Calculated properties

We ran optB88-vdW on an AgInSn2(110) slab [#123] (7.0 Å film) (remark: doubtful: it includes the strain energy of another functional's geometry) and found that its surface energy per unit area is 0.4 J m⁻². When a KIBr2(11-20) slab [#166] (7.9 Å film) is calculated with DFT (r2SCAN), the surface energy per unit area is 0.1 J m⁻². We ran HISS on the (010) surface of Ni2GaS3 [Cc] (10.8 Å film) (remark: doubtful: it includes the strain energy of another functional's geometry) and found that its surface energy per unit area is 0.4 J m⁻². We ran DFT (LDA) on the (100) surface of W2RuPt [I4/mmm] (7.8 Å film) (remark: doubtful: it includes the strain energy of another functional's geometry) and found that its surface energy per unit area is 3.8 J m⁻².